Calculated properties

Formula  Space group  Theory  Remark  ΔHf [eV per atom]
LiAgCl2  Pmmn, #59  r2SCAN meta-GGA  doubtful: it includes the strain energy of another functional's geometry  -1.33